DFT results

1. 4H-SiC in P63mc, N on C's site next to a vacancy of C, on the hexagonal site of C and the quasi-cubic site of C, net spin 0 μB at charge +3 and 1 μB at charge +2, in a metastable form at charge +2: DD-r²SCAN + one-dimensional multiphonon theory with HSE06 coupling (remark: the pair isn't bound at some charges; the repulsion is overstated; such values missed their lab check badly, and real capture can be far faster) hole capture cross section by direct multiphonon emission at 300 K for the defect in charge state +2 1.5e-21 cm²
2. amorphous ZrO2 on amorphous SiO2, O atom (bonded to 1 H at 0.96 Å, 1 Si at 1.67 Å and 1 Zr at 2.28 Å; bonded to the added H; 1.6 Å into the amorphous SiO2 from the interface) at interstitial H (charge +1; 2.0 Å into the amorphous SiO2 from the interface) in a stack: r²SCAN ΔSCF on HSE06 geometries (remark: atoms' shifts narrowly missed their lab check; one small model of the interface; includes this model's interface dipole; not converged with the cell's size) O 1s chemical shift from the average binding energy in the bulk-like region of the amorphous ZrO2 in the absence of the defect 3.65 eV
3. Ga2O3 (amorphous), O atom (neighbours Ga at 1.81 Å (which has 4 O), Ga at 1.84 Å (4 O), Ga at 1.95 Å (4 O)), pristine, quenched model 7: LAK ΔSCF on r²SCAN geometries (remark: not checked against measurements; a learned potential made the glass) O 1s chemical shift in binding energy, referenced to the average of all O sites in the defect-free film 0.70 eV
4. underdense amorphous InGaZnO4 of density 5.24 g/cm³, Ga atom (bonded to 4 O; 2.84 Å from the defect) at an O vacancy holding one H (charge -1; as H on metal; the missing O was bonded to 1 In, 1 Ga and 1 Zn; nearest metals Ga at 1.5 Å, Zn at 1.7 Å, In at 2.3 Å, Zn at 3.0 Å and Zn at 3.3 Å): DFT-r2SCAN (remark: such values missed their lab check; a learned potential made the glass; it may ionize in a larger cell; metals trap two of the electrons, and in HSE06 such forms are almost never as stable as charge +1; the sign means little, as η is near 1) C_Q(⁷¹Ga) 18.7 MHz, quadrupole asymmetry parameter η 0.92
5. amorphous indium-zinc oxide (1:5 In:Zn), In atom (bonded to 5 O; 3.10 Å from the defect) at an O vacancy holding two H (charge +2; as one H on metal and a hydroxyl; the missing O was bonded to 4 Zn; nearest metals Zn at 1.7 Å, Zn at 2.0 Å, Zn at 2.2 Å, Zn at 2.6 Å and In at 3.1 Å): DFT-r2SCAN (remark: not checked against measurements; a learned potential made the glass; includes a lasting rearrangement of the glass; without the cell's charged background, about 0.2 eV higher per unit of positive charge; with the core hole its sign may differ) initial-state ΔBE(In 1s) vs. the In mean in the defect-free film -0.04 eV, In 1s binding energy shift in the initial-state approximation, relative to the same atom without the defect -0.34 eV
6. the reaction Ir(cod)(Cp)* → Ir(cyclo[CCHCHCHCH])(cod)* + H* on Ir(211), cod: 1,5-cyclooctadiene: RPBE//rev-vdW-DF2 (remark: this method puts whole depositions too far uphill; an adsorbate's ring lies on the surface, and has nearly left its metal) ΔrE for separately adsorbed species -1.26 eV
7. Cl at an interstitial site in amorphous In-Ga-Zn oxide (In:Ga:Zn = 5:1:6 at. ratio): HSE06 (relaxed in HSE06) (remark: a learned potential made the glass; not checked against measurements; a lower hop is often missed; one hop doesn't show how mobile it is) σ_site of the lowest single-jump barrier for Cl migration, charge -1 0.52 eV
8. ML SiS (structure type: SnS), optimized after seeding polar displacements: DFT-PBEsol (remark: not checked against measurements; another form is lower than the polar one) lattice parameter (armchair) 4.555 Å, zigzag lattice constant 3.313 Å, thickness d (outermost atomic plane to outermost atomic plane) 2.45 Å, polar cation displacement along the armchair direction 0.716 Å
9. the reaction Mo(N(CH3)2)4(NH3)* → Mo(N(CH3)2)4* + NH3* on Mo/N-terminated β-Mo2N(001): r²SCAN+rVV10//rev-vdW-DF2 (remark: the same calculation in rev-vdW-DF2 missed its lab check; may include the slab's own magnetism; the barrier may be far too high, as the path may not begin at the reactant's lowest pose; no saddle, as the path falls straight to the products; further bonds break past the saddle) forward barrier on the proposed reaction coordinate, measured from the adsorbed reactant 0.54 eV
10. an N vacancy with added H near the interface of Al2O3 on GaN(0001), 1.5 Å into the GaN from interface 1, the Ga face, (0001), of GaN against Al2O3: DFT-HSE06 (remark: one site in one model; the passivant doesn't stay bonded at the defect; its depth differs with its charge) spin-only total magnetic moment of the supercell, charge state +4 0.00 μ_B, shortest interatomic distance from the H atom to a bonded neighbour, O, charge state +4 0.982 Å, IAO charge of the H atom, charge state +4 0.38 e
11. extra O atom at an interstitial site near the amorphous HfO2/amorphous SiO2 interface, distance to interface 2 = 3.4 Å, in a-HfO2, CN(O) = 2 at q = +2, CN(Hf) = 4 at q = -2: DFT-r2SCAN (remark: one site in one model; one charge is only metastable; the glass itself may hold the carrier; its depth differs with its charge; the same calculation in HSE06 missed its lab check) +1/0 trap level above the valence band edge of amorphous HfO2 -0.64 eV
12. In2O3 (amorphous), O atom (bonded to 4 In; 2.78 Å from the defect) at an O vacancy holding one H (charge +1; as H on metal; the missing O was bonded to 4 In; nearest metals In at 2.3 Å, In at 2.4 Å, In at 2.5 Å, In at 2.6 Å and In at 3.5 Å): LAK on r²SCAN geometries (remark: such values missed their lab check; a learned potential made the glass) ¹⁷O NMR quadrupolar coupling parameter C_Q 2.51 MHz
13. α-cristobalite SiO2(101) surface with 4.9 single silanol groups per nm², band of the skeletal bend at CH bonded to two C and Ru (mixed with the antisymmetric Ru-C stretch of CH bonded to two C and Ru; the lower in wavenumber of 2 such; 2 modes per cell) at the reacting site before the step O-Ru(C5H5)* + H2O + H2O → O-Ru(OH)* + CpH + H2O (earlier: RuCp2 binds at O-H and loses Cp as CpH), 1.6 nm² surface cell: r²SCAN+rVV10 (remark: such values missed their lab check in r2SCAN+rVV10) mean harmonic wavenumber weighted by IR intensity 583 1/cm, ω_harm (D in place of H) 518 1/cm
14. clean Ge(001)-2x1, reaction SbH3(g) → SbH2* + H* (dissociative adsorption; SbH2 goes to the Ge atom and H to the Sn atom) at neighbouring atoms of two dimers in one row (bare Ge and bare Sn), 2.56 nm² supercell: rev-vdW-DF2//r²SCAN+rVV10 (remark: not checked against measurements) reactant adsorption energy (negative if bound) -0.61 eV, overall reaction energy, from the separated reactants to the product -1.01 eV
15. pseudomorphic Si0.5Ge0.5 on Si(001), Ge vacancy (charge -2; 7.8 Å into the Si0.5Ge0.5 from the interface; nearest its centre are Si at 1.2 Å, Ge at 2.1 Å and Si at 2.1 Å) in a stack: PBEsol on HSE06 geometries (remark: atoms' shifts narrowly missed their lab check; one small model of the interface) defect-induced initial-state ΔEB(Si 2p) for one atom at a distance of 1.2 Å from the defect center 0.37 eV, defect-induced ΔEB(Ge 2p) (initial state, averaged over 2 atoms 2.1 Å from the defect center) -0.68 eV, defect-induced initial-state ΔEB(Si 2p) for one atom at a distance of 2.1 Å from the defect center -0.43 eV, defect-induced initial-state ΔEB(Si 2p) for one atom at a distance of 3.5 Å from the defect center -0.38 eV, defect-induced ΔEB(Ge 2p) (initial state, averaged over 2 atoms 3.5 Å from the defect center) -0.63 eV, defect-induced initial-state ΔEB(Si 2p) for one atom at a distance of 3.6 Å from the defect center -0.18 eV
16. reaction MoCp2Cl2* → MoCpCl2* + (Cp)* on Mo(110) precovered with 9.1 CO per nm², supercell area of 1.75 nm²: r²SCAN+rVV10//rev-vdW-DF2 (remark: the same calculation in rev-vdW-DF2 missed its lab check on clean surfaces' barriers; an adsorbed state may be short-lived; the barrier may be far too high, as the path may not begin at the reactant's lowest pose; no saddle, and the path may rise further) forward barrier on the proposed reaction coordinate, measured from the adsorbed reactant 1.13 eV